Computed values

compound & space group & case & method & remark & result \\
\hline
CdLiRbS$_2$ & No. 119 & - & PET-MAD-S 1.6+D3(BJ) (machine-learned potential) & - & single-crystal elastic constant C44 9.91 GPa; ν$_{VRH}$ 0.268; polycrystalline longitudinal sound velocity 3.623 km s⁻¹; polycrystalline transverse sound velocity 2.038 km s⁻¹; Debye characteristic temperature from elastic data 235.1 K \\
AgLiPd$_2$Nb$_2$ & No. 38 & - & DFT-r2SCAN & without LO-TO splitting & highest optical phonon frequency at Γ 429 cm^-1 \\
CuInCl4 & I-4 & - & DSH & - & calculated minimum vertical band gap 5.160 eV \\
VW$_3$Si$_2$C$_6$ & No. 156 & - & DFT-r2SCAN & without LO-TO splitting & highest optical phonon frequency at Γ 771 cm^-1 \\
CoTa$_4$Si & No. 97 & [110] axis strained uniaxially by -0.8% & r2SCAN+rVV10 & - & density of states within about 0.2 eV of the Fermi energy 0.838 states/eV per atom; strain energy 0.965 meV atom⁻¹; uniaxial stress σ (positive in tension) -2.623 GPa \\
Zr$_3$S$_3$Se$_2$Te & No. 146 & - & rVV10 & - & directionally averaged hole effective mass (harmonic mean) 0.262 mₑ; G$_H$ 20.98 GPa; Hill Young's modulus E$_H$ 52.19 GPa; single-crystal elastic constant C11 107.2 GPa; single-crystal elastic constant C12 24.37 GPa \\
Mg$_2$K$_3$F$_7$ & No. 139 & - & DFT-PBEsol & without LO-TO splitting & highest optical phonon frequency at Γ 478 cm^-1 \\
Ca3SnSe4 & P4/mmm & -1.6% biaxial strain in the (001) plane & DFT-HSE06 & - & calculated energy band gap 0.58 eV \\
AuIrHf$_4$ & No. 123 & [001] axis strained uniaxially by +1% & DFT-HSE06 & - & average volume per atom 19.7 Å³/atom \\
1T-hafnium diselenide & No. 164 & sheared by +3.6% between the [1$\bar{1}$00] and [11$\bar{2}$0] axes & r2SCAN+D3(BJ) & - & frequency of the lowest Γ-point optical mode (negative values denote imaginary frequencies) 102.0 cm^-1; lattice thermal conductivity (κ$_{xx}$ + κ$_{yy}$ + κ$_{zz}$)/3 at 300 K 8.607 W m-1 K-1; κ$_L$ perpendicular to c at 300 K 11.82 W m-1 K-1; c-axis κ$_{lat}$ at 300 K 2.187 W m-1 K-1; average lattice thermal conductivity of the isotopically pure crystal at 300 K 8.700 W m-1 K-1 \\
La3YS8 & P1 & - & optPBE-vdW & doubtful: it relaxed to a cell whose proportions differ from the given one's by over 8% & calculated minimum vertical band gap 2.133 eV \\
SrGe$_2$Br$_5$Cl & No. 8 & - & DFT-PBEsol & - & directionally averaged hole effective mass (harmonic mean) 1.567 mₑ \\
MoNb$_7$ & No. 123 & - & DFT-HSE06 & without LO-TO splitting & highest optical phonon frequency at Γ 226 cm^-1 \\
Ga$_3$In$_2$SbAs$_4$ & No. 160 & - & PET-MAD-S 1.6 (machine-learned potential) & - & frequency of the lowest Γ-point optical mode (negative values denote imaginary frequencies) 33.00 cm^-1 \\
AlGaN$_2$ & No. 123 & - & HSE06+BSE & - & 589 nm refractive index with excitonic contributions included 2.529 \\
ZnPtHfMg & No. 216 & -1.5% equibiaxial strain in (001) & DFT-HSE06 & - & average volume per atom 16.8 Å³/atom \\
cristobalite-type PNO & No. 24 & -3% equibiaxial strain in (010) & PBEsol on HSE06 bands+SOC & - & direction-averaged μ$_e$ at 300 K 117.9 cm² V⁻¹ s⁻¹; electron mobility (strain-plane average, 300 K) 106.2 cm² V⁻¹ s⁻¹; μ$_e$,⊥(300 K) along the strain-plane normal 141.4 cm² V⁻¹ s⁻¹ \\
potassium indium tungstate & No. 164 & keeping the RbInW$_2$O$_8$ lattice & DFT-r2SCAN & - & ⟨d$_{NN}$⟩ 1.902 Å; mean bond length between the K site and its 20 nearest neighbours 3.468 Å \\
zincblende SiGe & No. 216 & - & GFN1-xTB (tight binding) & - & average volume per atom 23.1 Å³/atom \\
CdPtV$_6$ & No. 200 & keeping the V$_6$PtIn lattice & DFT-r2SCAN & doubtful: the average over energy may be far from the value at the Fermi level itself, and can even change the other way & density of states within about 0.2 eV of the Fermi energy 1.269 states/eV per atom \\
InPd$_5$ & No. 155 & keeping the Ag$_5$In lattice & DFT-r2SCAN & - & density of states within about 0.2 eV of the Fermi energy 0.908 states/eV per atom; direction-averaged Drude plasma frequency 4.189 eV; ab-plane unscreened plasma frequency 4.566 eV; unscreened plasma frequency along c 3.309 eV; bulk resistivity × MFP, directional mean 13.08 10⁻¹⁶ Ω m²; basal-plane ρλ 10.91 10⁻¹⁶ Ω m² \\
YFrSe$_2$ & No. 166 & +1.6% strain along [11$\bar{2}$0], no Poisson relaxation & mBEEF & - & strain energy 1.440 meV atom⁻¹; uniaxial stress σ (positive in tension) 1.044 GPa \\
SnHg$_2$SiP$_4$ & No. 82 & - & HISS & - & calculated minimum vertical band gap 1.545 eV \\
CdHgZn2Se4 & P3m1 & at 6 GPa & DFT-r2SCAN & - & average volume per atom 23.7 Å³/atom \\